Simulation summary

Q: What does rVV10 give for triclinic Mo$_2$Se$_3$Te (P-1) (P-1 atomic arrangement with 46% mixed pairs)?
A: The bulk modulus is 46 GPa.

Task: estimate the GFN1-xTB (tight binding) result for NiAs-type AlAs (remark: doubtful: it relaxed to a cell whose proportions differ from the given one's by over 8%).
Answer: bulk modulus 85 GPa
As measured, AlAs (P63/mmc) has a bulk modulus of 73 GPa (NiAs type, high-pressure phase, extrapolated to zero pressure, EDXD).

Q: What does PET-OMat-S (machine-learned potential) give for monoclinic Cr$_3$PtAu$_4$ (P2/m)?
A: The bulk modulus is 135 GPa.

Task: estimate the PET-OMat-S (machine-learned potential) result for trigonal Fe$_3$Co$_5$Pd$_2$ (P3m1).
Answer: bulk modulus 71 GPa

Task: estimate the PBEsol result for tetragonal Au$_4$MnTe$_4$ (I-42m).
Answer: bulk modulus 60 GPa

Q: What does r2SCAN give for MgTlAlTe4 (I-4) (on the lattice of MgInAlTe4)?
A: The bulk modulus is 27 GPa.

Task: estimate the r2SCAN result for trigonal MgY$_2$S$_3$ (P-3m1).
Answer: bulk modulus 88 GPa

Q: What does PBEsol give for Ta6FeBi2 (P-62m) (on the lattice of Ta6FeSb2)?
A: The bulk modulus is 213 GPa.

Q: What does MACE-MPA-0 (machine-learned potential) give for BaSn3O4 (P-62c)?
A: The bulk modulus is 40 GPa.

Task: estimate the r2SCAN+rVV10 result for Pb3O4 (P21/c).
Answer: bulk modulus 29 GPa

Q: What does GFN1-xTB (tight binding) give for tetragonal In$_7$P$_5$As$_2$ (I-4m2)?
A: The bulk modulus is 63 GPa.

Task: estimate the PET-OMat-S (machine-learned potential) result for orthorhombic CuAsS (Pbcn).
Answer: bulk modulus 67 GPa